{"formula": "Ta3V14S32", "sg": "P-3m1", "xc": "r2SCAN", "V/N [Å³ per atom]": 18.6}
{"formula": "Ti6TaRu7", "sg": "#148", "case": "(4-3-11) facet", "xc": "r2SCAN", "surface energy σ [J/m^2]": 3.03}
{"formula": "RbNaTiGeO5", "sg": "Cmme", "xc": "r2SCAN", "B0 [GPa]": 83}
{"formula": "Sb4As2Se3", "sg": "#12", "case": "(1 0 -1) facet", "xc": "r2SCAN+rVV10", "surface energy σ [J/m^2]": 0.22}
{"formula": "BaW4N5", "sg": "#123", "case": "(0 0 1) facet", "xc": "r2SCAN+rVV10", "work function φ [eV]": 1.82}
{"formula": "gadolinium titanate pyrochlore", "xc": "r2SCAN", "V/N [Å³ per atom]": 12.0}
{"formula": "In5Os(BO3)6", "sg": "#150", "xc": "r2SCAN", "net magnetic moment μ [μB per atom]": 0.00}
{"formula": "Ba21OSe6S8F12", "sg": "#157", "case": "(2-1-14) facet", "xc": "r2SCAN", "remark": "on the first side of (2−1−14), next to Ba and O", "r2SCAN dissociative adsorption energy of H2 (adjacent fragments) [eV]": -0.76}
{"formula": "Zr4N5H", "sg": "#79", "case": "(1 3 0) facet", "xc": "r2SCAN", "non-dissociative NH3 adsorption energy with the r2SCAN functional [eV]": -0.93}
{"formula": "CsAg3Se2", "sg": "C2/m", "xc": "r2SCAN+rVV10", "net magnetic moment μ [μB per atom]": 0.00}
{"formula": "NaLi3V4O12", "sg": "#5", "xc": "r2SCAN", "V/N [Å³ per atom]": 12.3}
{"formula": "Li8Sr8Mg2Ga8Al13SiN31", "sg": "P1", "xc": "r2SCAN", "formation enthalpy [eV per atom]": -1.09}
{"formula": "Hf9Mo4Ni", "sg": "P63/mmc", "xc": "r2SCAN", "V/N [Å³ per atom]": 19.5}
{"formula": "NbMnSb", "sg": "#129", "xc": "r2SCAN", "B0 [GPa]": 95}
{"formula": "La3Cu3Sn2Se2", "sg": "#199", "case": "(3 2 1) facet", "xc": "r2SCAN", "remark": "may be polar", "surface energy σ [J/m^2]": 0.88}
{"formula": "vanadium dioxyfluoride", "sg": "#14", "case": "(1 0 0) facet", "xc": "r2SCAN+rVV10", "E_vac − E_VBM [eV]": 8.97}
{"formula": "Sr2FeTiO6", "sg": "P4/mmm", "xc": "r2SCAN+U", "formation enthalpy [eV per atom]": -2.84}
{"formula": "aluminum phosphate", "sg": "#88", "xc": "r2SCAN", "shear modulus μ [GPa]": 43, "modulus of elasticity in tension [GPa]": 105, "experimental value": "AlPO4 (α-quartz type, P3121): shear modulus = 33.02 GPa (298 K, Hill average from single-crystal constants, ultrasonic pulse)"}
{"formula": "SiN", "sg": "Pnnm", "xc": "DD-r2SCANH", "calculated band-gap energy [eV]": 3.33}
{"formula": "La2Pt2O7", "sg": "Fd-3m", "xc": "r2SCAN", "formation enthalpy [eV per atom]": -2.12}
{"formula": "Zr5ZnSb2", "sg": "#140", "xc": "r2SCAN+rVV10", "B0 [GPa]": 120}
{"formula": "In2Sn2Te3", "sg": "#166", "xc": "r2SCAN+rVV10", "ρ_calc [g/cm3]": 6.45, "decomposition energy (negative if stable) [meV atom⁻¹]": 53, "atomisation energy per atom [eV per atom]": 3.10, "electronic density of states at the Fermi level N(EF) [per eV per atom]": 0.10}
{"formula": "LiTa3Ru4", "sg": "I4/mmm", "xc": "r2SCAN", "ρ_calc [g/cm3]": 13.27, "decomposition energy (negative if stable) [meV atom⁻¹]": -72, "atomisation energy per atom [eV per atom]": 6.79, "electronic density of states at the Fermi level N(EF) [per eV per atom]": 0.22}
{"formula": "La8Sc3Al4HfO24", "sg": "#83", "case": "(1 0 0) facet", "xc": "r2SCAN", "surface energy σ [J/m^2]": 1.35}
{"formula": "NbGe2", "sg": "Fddd", "xc": "r2SCAN", "ρ_calc [g/cm3]": 8.08, "decomposition energy (negative if stable) [meV atom⁻¹]": 38, "atomisation energy per atom [eV per atom]": 5.01, "electronic density of states at the Fermi level N(EF) [per eV per atom]": 0.34, "experimental value": "NbGe2 (CrSi2 type, P6222): density = 8.2 g/cm³ (x-ray density)"}
{"formula": "Zr2Ni3Si", "sg": "#194", "xc": "r2SCAN, from the Fermi surface", "average plasma frequency ωp [eV]": 2.62}
{"formula": "Sc2GeSe", "sg": "#141", "xc": "r2SCAN", "shear modulus μ [GPa]": 55, "modulus of elasticity in tension [GPa]": 134}
{"formula": "AgB3O5", "sg": "Pna21", "xc": "HSE06", "V/N [Å³ per atom]": 10.3}
{"formula": "Ba2Pd", "sg": "#164", "xc": "r2SCAN+rVV10", "ρ_calc [g/cm3]": 4.68, "atomisation energy per atom [eV per atom]": 3.38, "electronic density of states at the Fermi level N(EF) [per eV per atom]": 0.424}
{"formula": "Sb4Te", "sg": "#12", "case": "(1 0 0) facet", "xc": "r2SCAN+D4", "work function φ [eV]": 4.61}
{"formula": "D019 Co3Pt", "sg": "P63/mmc", "case": "(20-21) surface", "xc": "r2SCAN", "surface energy σ [J/m^2]": 2.33}
{"formula": "Rb3La2V3O12", "sg": "#15", "xc": "r2SCAN", "shear modulus μ [GPa]": 25, "modulus of elasticity in tension [GPa]": 63}